formula, space group, case, functional, remark, result, observed
Ta2Se, P4/nmm, -2% biaxial strain in the (001) plane, HSE06+D3(BJ), -, electronic DOS in a window of about ±0.2 eV centered on the Fermi energy 0.384 states/eV per atom; mean biaxial stress (tension positive) -9.507 GPa, -
Au2 Cu1 In1, Pmmn, -, GGA-PBEsol, without LO-TO splitting, highest Γ-point phonon frequency 173 cm-1, -
C14H8Fe2N6O4S4, P-1, at 4 GPa, HSE06+D3, -, net magnetic moment μ 0.05 μ_B/atom, -
La4 Pb3, R-3, -, r²SCAN, doubtful, formation energy -0.81 eV/atom, La4 Pb3 (phase not stated): formation enthalpy = -489.1 kJ/mol (direct isoperibol calorimetry)